Computed values

1. Cu3TaTe4 (P-43m), (111) surface, ending in Ta over Te, from the bulk band edges: r2SCAN+rVV10 electron affinity 2.94 eV
2. (10-1)-oriented GaS₂ surface (P-1), S-terminated, with Ga beneath: r2SCAN+rVV10 mean of the two principal surface stresses (tension positive) 0.1 N/m